DFT results

Compound	Symmetry	Theory	Result
monoclinic Mn6WMo2Si3	C2/m	r²SCAN	mean interatomic distance between tungsten and its 8 nearest neighbouring atoms 2.492 Å; mean interatomic distance between molybdenum and its 8 nearest neighbouring atoms 2.491 Å
MoW2Mn6Si3	C2/m	r²SCAN	mean interatomic distance between tungsten and its 8 nearest neighbouring atoms 2.493 Å; mean interatomic distance between molybdenum and its 8 nearest neighbouring atoms 2.492 Å
monoclinic AlW5	C2/m	r²SCAN	mean interatomic distance between tungsten and its 8 nearest neighbouring atoms 2.726 Å
Nb2TaMo2W4	C2/m	r²SCAN	mean interatomic distance between tungsten and its 8 nearest neighbouring atoms 2.770 Å; mean interatomic distance between molybdenum and its 8 nearest neighbouring atoms 2.767 Å
monoclinic WMo7Nb2Ta	Cm	r²SCAN	mean interatomic distance between tungsten and its 8 nearest neighbouring atoms 2.756 Å; mean interatomic distance between molybdenum and its 8 nearest neighbouring atoms 2.756 Å
orthorhombic CrWMo7	Fmm2	r²SCAN	mean interatomic distance between tungsten and its 8 nearest neighbouring atoms 2.707 Å